Simulation summary

## atomic F on Mo(110)
optB88-vdW//rev-vdW-DF2 results
remark: the same calculation in rev-vdW-DF2 missed its lab check
adsorption energy (negative if bound): -5.18 eV
formation energy (against HF(g) and H2(g)): -1.38 eV

## gas-phase diatomic SbI dissociating to Sb + I
PBE0-D3(BJ)//ωB97X-D3(BJ) results
remark: not checked against measurements
bond dissociation energy at 0 K: 2.19 eV

## complex of one oxygen vacancy and 2 hydrogen atoms near the a-Al2O3/a-InGaZn4O7 interface, in the amorphous InGaZn4O7, 1.0 Å away from interface 1
HSE06 hybrid DFT results
remark: one site in one model; a lower structure may be missing; the passivant doesn't stay bonded at the defect; not checked against measurements
passivation reaction energy (negative if exothermic) exchanging atoms with H2 molecules (Fermi level at mid-gap of amorphous InGaZn4O7): -2.83 eV

## interstitial H in amorphous InGaZnO4 (cooled at 270 K/ps), charge +1, as a hydroxyl whose O is bonded to Zn at 2.11 Å, In at 2.20 Å, In at 2.24 Å, with the next O 2.59 Å from H
r2SCAN meta-GGA results
remark: a learned potential made the glass; this method's wavenumbers just missed their lab check
harmonic O-H stretch wavenumber: 3766 cm-1
O-H bond length: 0.965 Å
Bader charge of H: 0.59 e